- Ni₁₅IrGe₄ in #123: r2SCAN magnetisation 0.25 T, spin polarisation at Fermi level -51 %